Ti3Al7 (P-1, No. 2), neutral Al vacancy defect (Vac_{Al}) (site 1 of 4), 30-atom cell; r2SCAN; mean outward shift of the defect site's first shell of neighbours: -0.021 Å; largest shift of a host atom: 0.074 Å
V5RuSi2 (P-4m2, No. 115), neutral Ru vacancy defect (Va_{Ru}), 32-atom cell; r2SCAN; mean outward shift of the defect site's first shell of neighbours: -0.010 Å; largest shift of a host atom: 0.156 Å